Simulation summary

- NV⁻ in 3C-SiC, 2.75% ¹³C and 1% ²⁹Si: r2SCAN broken-symmetry total energies energy of the singlet state above the triplet 0.20 eV
- negatively charged NV center in diamond at a strain of (−0.8%, −0.8%, −0.4%): r2SCAN with broken-symmetry determinants energy of the singlet state above the triplet 0.30 eV